Crystal	Space group	System	Method	Calculated band gap E_g [eV]
ordered Sc0.5Ga0.5N	C2/m	lattice fixed to that of ScAlN2	PBEsol	1.36